1. SnGe2SiO8 in Cmmm: DFT (PBEsol) (remark: without LO-TO splitting) highest zone-center phonon 833 cm-1